Relaxed structures from a DFT study of Te on Sb's site at the Sb core of the 90° Shockley partial in AlSb (F-43m)

They can include metastable forms and reference structures, such as a clean host or a free molecule. Learned potentials proposed many of the starting structures, and made any amorphous part.

The defect in the dipole's cell (Al288Sb287Te, charge -1), relaxed in r2SCAN:
576
Lattice="21.3824 -21.4636 0.0156 23.9224 21.4636 -0.0279 0 0 17.4789" pbc="T T T"
Sb 22.253 -18.345 0.028
Al 24.75 -17.446 0.024
Sb 24.634 -14.771 0.013
Sb 17.085 -14.735 0.021
Al 19.61 -13.848 0.02
Sb 11.961 -11.176 0.025
Sb 19.565 -11.167 0.013
Al 22.09 -10.283 0.006
Sb 22.114 -7.604 0.004
Al 32.076 -6.821 0.008
Al 9.369 -6.675 0.022
Al 17.09 -6.687 0
Sb 9.275 -3.996 0.025
Sb 39.415 -4.049 0.046
Al 4.172 -3.13 0.024
Sb 41.543 -0.449 0.034
Al 1.238 0.447 0.041
Sb 30.763 3.023 -0.009
Sb 23.036 3.124 -0.011
Sb 38.602 3.131 0.026
Al 25.579 4.026 -0.013
Al 41.126 4.045 0.005
Al 18.133 4.089 -0.004
Sb 33.361 6.584 0.034
Sb 18.205 6.744 -0.001
Sb 25.698 6.703 -0.006
Al 20.706 7.625 -0.007
Al 28.242 7.576 0
Al 35.887 7.576 0.01
Sb 20.723 10.293 0.001
Sb 28.274 10.261 0
Al 15.711 11.141 0.014
Al 23.229 11.188 -0.005
Al 30.808 11.155 0.015
Sb 15.672 13.802 0.048
Sb 30.773 13.844 0.002
Sb 23.182 13.864 -0.002
Al 18.148 14.74 0.015
Al 25.696 14.752 -0.004
Sb 25.579 17.429 -0.007
Al 20.506 18.34 0.013
Al 34.553 -3.155 0.104
Sb 3.788 -0.462 0.104
Al 8.664 0.426 0.069
Al 38.987 0.458 0.053
Al 33.401 3.853 0.067
Sb 34.102 -0.554 0.183
Al 15.095 0.677 0.315
Al 12.733 0.663 1.404
Sb 13.318 -3.893 2.022
Al 13.258 -6.599 2.121
Al 26.449 0.457 2.101
Sb 11.947 3.173 2.058
Al 7.074 4.071 2.145
Al 14.391 4.154 2.145
Al 9.481 7.63 2.118
Sb 18.496 -18.316 2.216
Al 21.007 -17.424 2.214
Sb 20.878 -14.75 2.203
Sb 28.372 -14.731 2.171
Al 23.389 -13.866 2.197
Al 15.804 -13.84 2.21
Sb 23.334 -11.193 2.19
Sb 30.83 -11.182 2.159
Sb 15.771 -11.149 2.196
Al 33.35 -10.355 2.175
Al 18.307 -10.259 2.201
Al 25.841 -10.3 2.187
Al 10.697 -10.241 2.215
Sb 33.33 -7.71 2.172
Sb 18.333 -7.574 2.203
Sb 25.846 -7.633 2.182
Sb 10.706 -7.526 2.204
Al 28.356 -6.776 2.171
Al 35.802 -6.771 2.242
Al 20.875 -6.696 2.192
Sb 28.394 -4.11 2.166
Sb 5.492 -4.006 2.216
Sb 21 -4.016 2.195
Al 30.889 -3.292 2.158
Al 15.962 -3.065 2.158
Al 23.543 -3.113 2.177
Al 38.171 -3.137 2.238
Al 8.017 -3.048 2.249
Te 31.274 -0.645 2.166
Sb 23.89 -0.446 2.165
Al 19.038 0.448 2.21
Al 42.808 0.479 2.183
Sb 4.614 3.109 2.192
Sb 19.301 3.122 2.181
Sb 26.851 3.117 2.161
Al 21.812 4.031 2.178
Al 29.446 3.962 2.157
Al 37.293 4.009 2.22
Sb 21.93 6.707 2.178
Sb 29.525 6.657 2.173
Sb 37.196 6.698 2.194
Sb 14.456 6.796 2.177
Al 32.088 7.523 2.214
Al 16.966 7.621 2.183
Al 24.447 7.61 2.177
Sb 32.102 10.24 2.196
Sb 16.969 10.279 2.194
Sb 24.485 10.289 2.181
Al 19.465 11.178 2.183
Al 27.01 11.181 2.182
Sb 19.417 13.847 2.186
Sb 26.979 13.864 2.183
Al 21.912 14.75 2.183
Al 29.505 14.773 2.188
Sb 21.79 17.422 2.179
Al 24.283 18.325 2.176
Sb 23.942 20.999 2.184
Sb 35.729 -4.109 2.288
Sb 37.769 -0.472 2.27
Sb 16.546 -0.447 2.251
Al 5.109 0.453 2.264
Sb 34.767 3.023 2.274
Sb 7.71 -0.374 2.419
Al 35.153 0.35 2.412
Sb 12.772 -0.406 3.936
Sb 14.502 -7.517 4.344
Sb 32.084 -4.246 4.327
Al 12.16 -3.002 4.266
Sb 27.554 -0.475 4.326
Al 30.063 0.403 4.279
Al 39.115 0.492 4.333
Sb 30.716 3.029 4.339
Sb 15.558 3.114 4.309
Al 25.591 4.028 4.345
Al 10.746 4.117 4.269
Sb 10.729 6.774 4.29
Al 28.255 7.594 4.349
Sb 22.263 -18.338 4.399
Al 24.763 -17.44 4.395
Sb 24.637 -14.768 4.383
Sb 17.098 -14.732 4.392
Al 27.135 -13.871 4.372
Al 19.621 -13.847 4.39
Sb 11.961 -11.186 4.396
Sb 19.574 -11.169 4.381
Sb 27.079 -11.205 4.367
Al 22.097 -10.285 4.377
Al 29.583 -10.332 4.351
Al 14.489 -10.227 4.372
Sb 29.571 -7.679 4.356
Sb 22.121 -7.609 4.372
Al 32.089 -6.882 4.353
Al 17.065 -6.654 4.386
Al 24.639 -6.71 4.368
Al 9.449 -6.549 4.393
Sb 39.462 -4.062 4.383
Sb 17.159 -3.966 4.394
Sb 24.75 -4.035 4.364
Sb 9.479 -3.817 4.399
Al 4.144 -3.14 4.39
Al 19.749 -3.103 4.377
Al 27.27 -3.147 4.361
Sb 3.783 -0.468 4.387
Sb 20.138 -0.441 4.449
Sb 41.637 -0.445 4.375
Al 15.272 0.428 4.409
Al 1.258 0.456 4.377
Al 22.692 0.46 4.383
Sb 23.048 3.127 4.36
Sb 38.629 3.145 4.397
Sb 8.251 3.252 4.362
Al 33.384 3.827 4.439
Al 18.059 4.015 4.357
Al 41.148 4.055 4.38
Sb 33.355 6.564 4.408
Sb 18.172 6.69 4.364
Sb 25.712 6.71 4.355
Al 13.222 7.647 4.359
Al 20.678 7.592 4.361
Al 35.885 7.564 4.381
Sb 13.212 10.294 4.362
Sb 20.708 10.266 4.362
Sb 28.298 10.288 4.36
Al 15.72 11.151 4.375
Al 23.215 11.171 4.365
Al 30.837 11.203 4.367
Sb 15.689 13.808 4.39
Sb 23.172 13.847 4.366
Sb 30.839 13.913 4.365
Al 18.17 14.732 4.373
Al 25.684 14.74 4.366
Sb 25.559 17.416 4.363
Al 20.546 18.339 4.367
Al 34.52 -3.282 4.517
Al 8.827 0.661 4.703
Sb 34.153 -0.647 4.895
Al 11.187 0.651 5.786
Sb 31.464 -0.645 6.258
Sb 11.921 3.164 6.435
Sb 30.835 -11.185 6.534
Al 28.381 -6.75 6.542
Al 13.252 -6.597 6.549
Sb 28.465 -4.082 6.538
Sb 21.007 -4.027 6.549
Sb 13.306 -3.889 6.542
Al 30.984 -3.264 6.504
Al 23.547 -3.119 6.55
Sb 37.993 -0.487 6.511
Al 26.432 0.478 6.53
Sb 19.274 3.116 6.548
Sb 26.838 3.135 6.533
Al 14.413 4.041 6.507
Al 21.799 4.019 6.54
Al 29.42 3.993 6.504
Sb 14.443 6.709 6.524
Sb 21.923 6.699 6.545
Sb 29.512 6.681 6.534
Al 9.489 7.62 6.492
Al 16.944 7.596 6.545
Al 24.445 7.596 6.54
Sb 24.479 10.276 6.547
Al 19.463 11.154 6.547
Al 27.005 11.163 6.546
Sb 19.426 13.821 6.544
Sb 26.966 13.844 6.548
Al 29.49 14.746 6.544
Sb 18.495 -18.324 6.597
Al 21.009 -17.428 6.59
Sb 20.88 -14.751 6.579
Sb 28.371 -14.724 6.573
Al 23.393 -13.864 6.571
Al 15.807 -13.839 6.571
Sb 23.341 -11.187 6.564
Sb 15.772 -11.15 6.553
Al 18.31 -10.267 6.563
Al 25.85 -10.289 6.55
Al 33.342 -10.323 6.56
Al 10.696 -10.24 6.575
Sb 33.333 -7.673 6.562
Sb 18.341 -7.587 6.554
Sb 25.866 -7.618 6.551
Sb 10.703 -7.528 6.575
Al 35.838 -6.826 6.607
Al 20.88 -6.703 6.555
Sb 5.464 -4.04 6.565
Al 38.23 -3.172 6.566
Al 7.976 -3.071 6.565
Al 15.917 -3.032 6.601
Sb 23.912 -0.455 6.555
Al 4.894 0.442 6.618
Al 18.824 0.458 6.619
Al 42.857 0.475 6.553
Sb 4.609 3.119 6.57
Al 37.307 4.012 6.59
Al 7.078 4.079 6.575
Sb 37.203 6.699 6.566
Al 32.069 7.554 6.558
Sb 16.96 10.261 6.556
Sb 32.094 10.262 6.554
Al 21.918 14.745 6.554
Sb 21.803 17.42 6.552
Al 24.297 18.329 6.556
Sb 24.011 21.011 6.563
Sb 35.803 -4.177 6.65
Sb 7.381 -0.45 6.661
Sb 34.777 3.04 6.669
Sb 16.215 -0.361 6.769
Al 35.511 0.438 6.912
Sb 11.149 -0.434 8.301
Al 30.347 0.445 8.542
Al 11.788 -3.032 8.629
Sb 27.749 -0.456 8.636
Al 10.756 4.099 8.632
Al 27.132 -13.821 8.744
Sb 27.094 -11.157 8.738
Al 14.497 -10.261 8.741
Al 22.093 -10.279 8.747
Al 29.606 -10.287 8.718
Sb 14.534 -7.568 8.711
Sb 22.122 -7.6 8.744
Sb 29.621 -7.62 8.727
Al 32.132 -6.755 8.741
Al 17.087 -6.689 8.742
Al 24.646 -6.702 8.736
Sb 32.19 -4.082 8.732
Sb 39.469 -4.119 8.732
Sb 17.215 -4.012 8.735
Sb 24.775 -4.022 8.73
Al 19.779 -3.122 8.737
Al 27.305 -3.116 8.713
Sb 20.158 -0.46 8.733
Sb 41.67 -0.465 8.738
Al 39.158 0.44 8.685
Al 22.684 0.465 8.719
Sb 8.313 3.115 8.728
Sb 23.037 3.13 8.728
Sb 30.711 3.099 8.683
Sb 15.643 3.265 8.728
Al 25.582 4.031 8.721
Al 18.133 4.093 8.735
Sb 25.698 6.707 8.73
Sb 10.72 6.753 8.674
Sb 18.204 6.751 8.734
Al 13.225 7.603 8.707
Al 20.707 7.626 8.733
Al 28.242 7.575 8.728
Al 35.879 7.575 8.744
Sb 13.215 10.254 8.712
Sb 20.722 10.294 8.739
Sb 28.272 10.261 8.735
Al 15.719 11.126 8.748
Al 23.231 11.184 8.736
Al 30.805 11.156 8.742
Sb 30.77 13.845 8.737
Sb 23.184 13.858 8.741
Al 18.178 14.685 8.731
Al 25.698 14.746 8.74
Sb 25.581 17.423 8.741
Al 20.544 18.316 8.74
Sb 22.265 -18.341 8.777
Al 24.761 -17.438 8.77
Sb 24.646 -14.76 8.756
Sb 17.08 -14.741 8.763
Al 19.609 -13.849 8.762
Sb 11.959 -11.177 8.765
Sb 19.566 -11.168 8.753
Al 9.366 -6.673 8.762
Sb 9.271 -3.994 8.766
Al 4.174 -3.134 8.77
Al 8.659 0.424 8.812
Al 1.266 0.451 8.812
Sb 38.605 3.089 8.774
Al 33.325 3.929 8.781
Al 41.125 4.042 8.756
Sb 33.339 6.636 8.752
Sb 15.688 13.782 8.782
Al 34.715 -3.288 8.9
Sb 3.806 -0.464 8.86
Al 15.096 0.678 9.055
Sb 35.252 -0.681 9.386
Al 12.733 0.662 10.142
Sb 37.852 -0.656 10.733
Sb 13.317 -3.891 10.761
Sb 31.307 -0.505 10.806
Al 26.477 0.459 10.837
Sb 11.948 3.172 10.797
Sb 20.88 -14.749 10.943
Sb 28.372 -14.731 10.911
Al 15.759 -13.889 10.946
Al 23.393 -13.859 10.936
Sb 15.75 -11.184 10.934
Sb 23.345 -11.183 10.928
Sb 30.829 -11.185 10.898
Al 33.347 -10.362 10.909
Al 18.291 -10.279 10.939
Al 25.853 -10.28 10.925
Sb 33.33 -7.717 10.909
Sb 18.326 -7.589 10.941
Sb 25.876 -7.608 10.918
Sb 10.704 -7.522 10.942
Al 20.869 -6.702 10.929
Al 28.388 -6.725 10.906
Al 13.257 -6.597 10.86
Sb 21.002 -4.02 10.931
Sb 28.485 -4.049 10.898
Al 38.248 -3.296 10.938
Al 30.998 -3.181 10.91
Al 15.96 -3.063 10.898
Al 23.546 -3.112 10.91
Sb 23.909 -0.446 10.897
Al 42.797 0.471 10.945
Sb 4.618 3.108 10.936
Sb 19.305 3.127 10.92
Sb 26.848 3.122 10.897
Al 37.189 3.889 10.94
Al 21.817 4.034 10.921
Al 29.433 3.978 10.904
Al 7.076 4.071 10.886
Al 14.392 4.153 10.884
Sb 37.14 6.612 10.925
Sb 21.931 6.711 10.922
Sb 29.518 6.67 10.913
Sb 14.457 6.794 10.916
Al 9.481 7.628 10.856
Al 16.967 7.618 10.923
Al 24.452 7.607 10.921
Al 32.072 7.553 10.948
Sb 16.971 10.274 10.936
Sb 24.484 10.287 10.926
Sb 32.095 10.261 10.931
Al 19.467 11.171 10.928
Al 27.013 11.171 10.926
Sb 19.418 13.838 10.937
Sb 26.978 13.856 10.929
Al 21.913 14.741 10.929
Al 29.504 14.767 10.931
Sb 21.789 17.414 10.931
Al 24.282 18.321 10.924
Sb 23.935 20.995 10.942
Sb 18.499 -18.324 10.959
Al 21.011 -17.423 10.958
Al 10.696 -10.236 10.952
Al 35.828 -6.87 11.011
Sb 5.49 -4.011 10.962
Al 8.015 -3.05 10.993
Sb 16.547 -0.444 10.992
Al 5.11 0.451 11.021
Al 19.039 0.453 10.951
Sb 34.541 3.029 11.016
Sb 35.791 -4.228 11.109
Sb 7.71 -0.376 11.166
Al 33.768 0.445 11.268
Sb 12.773 -0.405 12.675
Al 12.16 -3.002 13.006
Al 30.116 0.428 12.989
Sb 15.56 3.116 13.048
Al 10.746 4.114 13.008
Sb 10.728 6.769 13.028
Sb 22.264 -18.342 13.14
Al 24.763 -17.44 13.135
Sb 17.072 -14.758 13.126
Sb 24.635 -14.769 13.121
Al 19.602 -13.863 13.124
Al 27.133 -13.872 13.11
Sb 11.962 -11.185 13.129
Sb 19.565 -11.182 13.117
Sb 27.076 -11.206 13.105
Al 22.09 -10.291 13.112
Al 29.579 -10.332 13.088
Al 14.487 -10.229 13.108
Sb 29.565 -7.679 13.091
Sb 22.121 -7.612 13.106
Sb 14.502 -7.518 13.081
Al 32.084 -6.892 13.092
Al 17.065 -6.655 13.122
Al 24.64 -6.707 13.098
Al 9.45 -6.551 13.134
Sb 32.082 -4.26 13.072
Sb 17.161 -3.966 13.13
Sb 24.762 -4.032 13.09
Sb 9.48 -3.818 13.139
Al 4.139 -3.143 13.135
Al 19.75 -3.102 13.112
Al 27.284 -3.133 13.077
Sb 3.767 -0.471 13.138
Sb 27.594 -0.463 13.06
Sb 41.476 -0.46 13.062
Al 1.234 0.449 13.138
Al 15.272 0.429 13.148
Al 38.883 0.445 13.064
Al 22.708 0.458 13.119
Sb 23.055 3.125 13.102
Sb 30.683 3.068 13.113
Sb 38.57 3.112 13.112
Sb 8.253 3.249 13.102
Al 18.061 4.016 13.098
Al 25.601 4.023 13.095
Al 41.111 4.025 13.101
Sb 18.173 6.691 13.107
Sb 25.717 6.705 13.101
Al 13.22 7.642 13.097
Al 20.678 7.596 13.106
Al 28.263 7.582 13.109
Al 35.879 7.565 13.115
Sb 13.207 10.287 13.1
Sb 20.705 10.271 13.115
Sb 28.301 10.278 13.108
Al 15.723 11.119 13.131
Al 23.214 11.172 13.111
Al 30.836 11.2 13.117
Sb 23.167 13.848 13.117
Sb 30.84 13.91 13.109
Al 18.166 14.71 13.131
Al 25.68 14.738 13.11
Sb 25.552 17.414 13.113
Al 20.524 18.335 13.109
Sb 39.451 -4.085 13.17
Sb 20.148 -0.441 13.184
Al 33.305 3.932 13.205
Sb 33.33 6.636 13.159
Sb 15.694 13.766 13.174
Al 34.511 -3.3 13.268
Al 8.831 0.659 13.445
Sb 34.018 -0.68 13.689
Al 11.191 0.652 14.527
Sb 31.366 -0.697 15.052
Sb 11.922 3.165 15.175
Al 14.414 4.042 15.247
Al 9.486 7.614 15.228
Sb 18.472 -18.333 15.319
Al 20.991 -17.439 15.319
Sb 20.866 -14.762 15.312
Sb 28.368 -14.728 15.31
Al 23.381 -13.874 15.307
Al 15.806 -13.837 15.31
Sb 23.329 -11.197 15.3
Sb 30.828 -11.194 15.27
Sb 15.772 -11.148 15.289
Al 18.31 -10.268 15.3
Al 25.837 -10.302 15.287
Al 33.336 -10.334 15.298
Al 10.698 -10.243 15.315
Sb 33.313 -7.689 15.305
Sb 18.342 -7.587 15.29
Sb 25.846 -7.632 15.285
Sb 10.705 -7.53 15.313
Al 28.357 -6.769 15.276
Al 20.881 -6.704 15.29
Al 13.254 -6.598 15.287
Sb 28.419 -4.104 15.268
Sb 5.466 -4.043 15.306
Sb 21.009 -4.028 15.281
Sb 13.308 -3.89 15.279
Al 30.937 -3.326 15.253
Al 38.169 -3.171 15.334
Al 7.978 -3.073 15.305
Al 23.55 -3.122 15.276
Al 15.92 -3.032 15.338
Sb 23.927 -0.459 15.292
Sb 37.862 -0.496 15.312
Al 26.454 0.465 15.27
Al 42.713 0.452 15.285
Sb 4.609 3.117 15.308
Sb 19.276 3.114 15.287
Sb 26.844 3.125 15.29
Al 21.801 4.016 15.28
Al 29.431 3.97 15.309
Al 37.287 4.026 15.32
Al 7.078 4.076 15.313
Sb 14.442 6.71 15.265
Sb 21.924 6.696 15.286
Sb 29.519 6.664 15.304
Sb 37.202 6.71 15.299
Al 16.945 7.589 15.293
Al 24.446 7.594 15.283
Al 32.07 7.557 15.342
Sb 16.962 10.252 15.314
Sb 24.481 10.273 15.29
Sb 32.094 10.263 15.31
Al 19.457 11.166 15.301
Al 27.007 11.161 15.289
Sb 19.412 13.838 15.317
Sb 26.967 13.842 15.289
Al 29.491 14.744 15.287
Al 21.904 14.757 15.299
Sb 21.777 17.436 15.305
Al 24.275 18.335 15.297
Sb 23.913 21.01 15.293
Al 35.809 -6.818 15.358
Sb 35.746 -4.171 15.427
Sb 7.383 -0.452 15.4
Al 4.897 0.44 15.355
Al 18.828 0.456 15.354
Sb 34.766 3.077 15.352
Sb 16.217 -0.361 15.506
Al 35.389 0.462 15.631
Sb 11.153 -0.435 17.039
Sb 14.536 -7.565 17.449
Al 27.273 -3.132 17.449
Al 11.791 -3.033 17.368
Sb 27.726 -0.476 17.405
Al 30.338 0.36 17.353
Al 10.757 4.101 17.371
Sb 10.719 6.755 17.413
Al 13.224 7.606 17.448
Al 27.12 -13.838 17.481
Sb 27.073 -11.18 17.476
Al 14.5 -10.258 17.479
Al 29.584 -10.321 17.455
Sb 29.572 -7.666 17.463
Al 24.636 -6.712 17.473
Sb 32.112 -4.177 17.471
Sb 17.218 -4.011 17.472
Sb 24.75 -4.032 17.468
Al 19.783 -3.123 17.473
Sb 20.16 -0.462 17.468
Al 22.687 0.459 17.453
Sb 8.314 3.115 17.467
Sb 15.642 3.265 17.468
Sb 13.212 10.257 17.454
